Calculated properties

compound	system	method	largest F-Ta-F angle [degrees]
gaseous Ta(vinyl)F4	name: tetrafluoro(vinyl)tantalum	ωB97X-D3(BJ)	177
gaseous Ta(CF3)F4⁺	doublet, cation of: tetrafluoro(trifluoromethyl)tantalum	ωB97X-D3(BJ)	117